Simulation summary

With DFT (r2SCAN), we obtain for Cd6SeS2Te3 (space group P31m) a V/N of 30.7 Å^3/atom.